Simulation summary

crystal & symmetry & system & theory & volume V from the PBE functional revised for solids (PBEsol) [A^3/atom] & E_f (PBEsol) [eV atom⁻¹] \\
\hline
AlWTi2 & Fm-3m & compare: structure & DFT (PBEsol) & 15.59 & -0.244 \\